Computed values

interstitial O at the (211) twin boundary in θ-CuAl2 (segregant areal density 1.36 nm^-2) was studied in DFT (r2SCAN) (remark: may include another fault beside the boundary), where its closest O-Al approach equals 1.85 angstrom and its Δδn (normal expansion, relative to clean GB) equals 0.04 angstrom. Within r²SCAN on HSE06 geometries, a zinc-on-gallium antisite defect in monoclinic InGaZnO4 (P2/m) (Ga and Zn ordered in rows, charge 0, spin 1/2, about Cs symmetry, nucleus: Zn with 4 O at 1.94 to 1.98 Å, part of the defect, 2.52 Å from the atom with the most spin) is found to have a quadrupole coupling constant of ⁶⁷Zn of 8.33 MHz and a spin density integrated over the atom's Voronoi cell of 0.028 electrons. Within r²SCAN+rVV10//rev-vdW-DF2, NH3 adsorbed on a (0001) ruthenium surface already carrying 1.9 acetylacetonate groups per square nanometer (1.59 nm² cell, acac: acetylacetonate) (remark: the same calculation in rev-vdW-DF2 missed its lab check on clean surfaces; the clean surface's cell may differ in width) is found to have a ΔΔE_ads vs. clean surface (positive = weaker binding) of -0.42 eV. the gas-phase dissociative electron attachment e⁻ + WOF4(NHMe2) → WOF3(NHMe2)⁻ + F was studied in PBE0-D3(BJ)//ωB97X-D3(BJ) (remark: not checked against measurements; a ground state's spin is unsure), where its thermodynamic threshold energy at 0 K equals 4.28 eV. the reaction SiCl* → Cl* + Si* on Si-terminated HfSi(210) (axes b < c < a) was studied in optB88-vdW//rev-vdW-DF2 (remark: not checked against measurements), where its ΔE_rxn (species adsorbed separately) equals -0.44 eV. a single Mo atom on unsupported pristine single-layer graphene at 6% equibiaxial tensile strain was studied in RPBE on r²SCAN+rVV10 geometries (remark: the same calculation in r2SCAN+rVV10 missed its lab check), where its Eb at the lowest-energy site, relative to the free atom (positive = bound) equals 0.50 eV and its relative energy of the permeation transition state (reference: isolated atom) equals 3.75 eV. A C atom (in C3H6O; bonded to O and 2 C, and to O of the surface) of reacted acetone (inserted into a surface Si-O bond) on amorphous SiO2 bearing 4.1 fluorine atoms per square nanometer (surface coverage 0.69 nm⁻²) was studied in r²SCAN+rVV10 (remark: one small patch, and a learned potential made the glass; the surface is metastable, as it has a lower form; other products may be lower), where its d(C–O) equals 1.43 angstrom, its shortest C–C bond equals 1.51 angstrom, its largest bond length d(C–C) equals 1.52 angstrom, its C–O(surf) bond length equals 1.41 angstrom and its height along the surface normal, measured from the adsorbate-free slab's topmost heavy atom equals -0.7 angstrom. Within RPBE//rev-vdW-DF2, MoOBr* → MoBr* + O* on Mo(110) (remark: further bonds break past the saddle) is found to have an ETS − EIS, with the adsorbed reactant as initial state of 0.42 eV. An O atom (bonded to 3 In and 1 Ga; 3.93 Å from the defect) at an O vacancy holding one H (charge +1; as H on metal; the missing O was bonded to 2 In and 1 Ga; nearest metals Ga at 1.9 Å, In at 2.0 Å, In at 2.1 Å, Ga at 3.4 Å and In at 3.6 Å) in amorphous indium gallium oxide with an atomic In:Ga ratio of 2:1 was studied in DFT (r2SCAN) (remark: not checked against measurements; a learned potential made the glass; without the cell's charged background, about 0.2 eV higher per unit of positive charge; with the core hole its sign may differ), where its initial-state O 1s binding energy relative to the average for oxygen in the defect-free film equals 0.90 eV and its initial-state oxygen 1s core-electron binding energy minus that of the same atom without the defect equals 0.45 eV. An In atom (with a share of the trapped electrons; neighbours O at 2.21, 2.28 and 2.37 Å; nearest metal Zn at 3.04 Å; 4.13 Å from the defect) at interstitial H (charge -1; as a hydroxyl; nearest metals Ga at 2.4 Å, Zn at 2.6 Å, In at 3.0 Å, Ga at 3.1 Å and Zn at 3.3 Å) in amorphous indium gallium zinc oxide with an atomic ratio of In:Ga:Zn = 1:3:2 was studied in r²SCAN ΔSCF (remark: not checked against measurements; a learned potential made the glass; metals trap two of the electrons, and in HSE06 such forms are almost never as stable as charge +1; includes a lasting rearrangement of the glass; without the cell's charged background, about 0.2 eV higher per unit of positive charge), where its ΔEB(In 3d) with respect to the pristine-film In average equals -0.35 eV. An O atom (bonded to 2 In, 1 Ga and 1 Zn; 2.78 Å from the defect) at an O vacancy holding one H (charge +1; as H on metal; the missing O was bonded to 1 In, 1 Ga and 2 Zn; nearest metals Zn at 1.6 Å, In at 2.0 Å, Ga at 2.5 Å, Zn at 3.1 Å and Zn at 3.3 Å) in amorphous In-Ga-Zn oxide (In:Ga:Zn = 1:1:2) was studied in HSE06 on r²SCAN geometries (remark: such values missed their lab check; a learned potential made the glass; includes a lasting rearrangement of the glass), where its C_Q(¹⁷O) equals 3.90 MHz. Within r²SCAN+rVV10, the reaction [C5H7O2]* + RuO4 → [C5H7O2]O2RuO2* at a full inhibitor layer of acetylacetone (enol) (bound by Hacac + NH2* → C5H7O2* + NH3; 3.4 per nm²), less one molecule per cell, on amorphous Si3N4 with 4.3×10¹⁴ cm⁻² NH2 and 4.3×10¹⁴ cm⁻² NH (1.16 nm² periodic slab model) (remark: not checked against measurements; an unconfirmed saddle; its edge-sharing tetrahedra may be unusually reactive; one patch of a glass that a learned potential made; the slab has a lower form) is found to have an ETS relative to the separated reactants of -0.27 eV and a surface reaction barrier starting from the adsorbed state of 0.35 eV.